At the DFT-r2SCAN level, SrCaBi2B2S8 (Cm) shows a mean nearest-neighbour distance of 2.167 angstrom, a cell parameter along the b axis of 6.202 angstrom and an average distance from Ca to its 9 nearest neighbors of 3.151 angstrom.